Simulation summary

compound	system	theory	Voronoi spin population of the atom [electrons]	N_d↑ − N_d↓ in the atom's PAW sphere [electrons]
monoclinic HfO2	Cu at an interstitial site neighboring a Si atom occupying a Hf lattice site, charge +2, spin 1/2, about C1 symmetry, nucleus: Hf with 7 O at 2.08 to 2.21 Å and 1 Cu at 2.74 Å, 2.74 Å from the atom with the most spin	HSE	-0.004	-0.004